First-principles data

crystal & space group & functional & bulk modulus B [GPa] & measured \\
\hline
ReOs2GaGe4 & Pnn2, #34 & r²SCAN & 200 & - \\
Sr2Y2N3 & R-3m, #166 & r²SCAN & 63 & - \\
InSb2S4I & C2/m, #12 & r2SCAN+rVV10 & 33 & - \\
Ba2Sr2P2O & I4/mmm, #139 & r2SCAN+rVV10 & 52 & - \\
Ti(NH3)2(CH4)F4·H2O & P1, #1 & r2SCAN+rVV10 & 11 & - \\
MgHfF6 & Fm-3m, #225 & r²SCAN & 83 & - \\
Mg4P6N12Te & P63mc, #186 & r²SCAN & 151 & - \\
LiBiTe2O8 & C2/c, #15 & r²SCAN & 88 & - \\
MgSi2B2 & P-3m1, #164 & r2SCAN+rVV10 & 128 & - \\
Te2S & C2, #5 & r²SCAN & 15 & - \\
MgAs4 & P41212 & r2SCAN+rVV10 & 52 & - \\
hexagonal NiTe & - & r2SCAN+rVV10 & 112 & bulk modulus = 103 GPa \\